Calculated properties

romarchite (tin monoxide), Y(Sn)-H(i) associate, C_4v configuration, q = 0 by RPBE at r2SCAN's lattice => H–Y bond length at the defect 2.064 Å